## α-quartz silicon dioxide, Y_Si center
DD-RSH-CAM results
remark: this charge state isn't settled
closest yttrium–oxygen distance, charge state +2: 2.02 Å
off-center displacement of Y (charge state +2): 1.80 Å

## low-density non-crystalline InGaZnO4 (mass density 4.75 g/cm³), O atom (of a hydroxyl; neighbours In at 2.20 Å (which has 4 O), In at 2.25 Å (5 O), In at 2.34 Å (6 O); H at 0.972 Å; 0.97 Å from the defect) at interstitial H (charge +1; as a hydroxyl; nearest metals In at 2.5 Å, In at 2.6 Å, In at 2.7 Å, Zn at 2.9 Å and Ga at 3.2 Å)
HSE06 on r2SCAN geometries results
remark: such values missed their lab check; a learned potential made the glass
oxygen-17 quadrupolar coupling C_Q: -6.14 MHz
EFG tensor asymmetry: 0.54